Calculated properties

Compound	System	Functional	Remark	Cl 2p3/2 binding energy (referenced to the vacuum level of the adsorbate-free surface, calibrated to one measured line) [eV]
bare Ge(100) p(2×2) surface with tilted dimers	Cl atom (in Cl3Ti; bonded to Ti; Cl-Ti 2.17 Å) of the adsorbed product of the step TiCl4 → TiCl3* + Cl*, at a coverage of 0.78/nm²	r2SCAN ΔSCF on r2SCAN+rVV10 geometries	its lab check passed, but had no case like this; the product may have lower forms; less sure, as electrons probably drifted into a level that the hole pulls down	203.47
amorphous HfO$_{2}$ with 6.7 OH groups/nm²	Cl atom (bonded to Si; one of 2 alike) of intact adsorbed SiCl2, at a coverage of 0.84/nm²	HSE06 ΔSCF on r2SCAN+rVV10 geometries	its lab check passed, but had no case like this; one small patch, and a learned potential made the glass; a bond of the surface opens	202.90
hydrogen-passivated Si$_{0.5}$Ge$_{0.5}$(100)-2×1 surface (one H on each dimer atom)	Cl atom (in Cl3In; bonded to In; one of 2 alike) of reacted InCl3 (inserted into a surface Ge-Si bond), at a coverage of 0.82/nm²	r2SCAN ΔSCF on r2SCAN+rVV10 geometries	its lab check passed, but had no case like this; one random arrangement of the alloy; other products may be lower	202.71